We ran GGA-PBE on a two-dimensional (2D) nanosheet of molybdenum ditelluride (ε_biax = -1% in plane) and found that its theoretical band gap is 1.14 eV.
When CdHgSSe [R3m] (+2.4% uniaxial strain along [0001], other dimensions held) is calculated with HSEsol, the theoretical smallest direct gap is 0.603 eV.